Computed values

compound; space group; theory; atomic volume [Å^3/atom]
Ra2YBiO6; Fm-3m; r2SCAN; 16.4
TaNbSn; I4mm; r2SCAN; 19.1